Q: What does r2SCAN give for Hf<sub>5</sub>ZrFe<sub>8</sub>In<sub>2</sub> [C2/m]?
A: The avg. distance from Hf to its 8 NNs is 2.689 Å and the avg. distance from Zr to its 8 NNs is 2.666 Å.